According to hybrid DFT (HSE06), Mg_In in Cu3Au-type Pt3In (1-in-8 replacement) has a density of states within about 0.4 eV of the Fermi level of 0.577 states/eV per atom.
According to SevenNet-l3i5 (machine-learned potential), La4PSe3 (space group I4/mmm) has a bulk modulus of 68 GPa.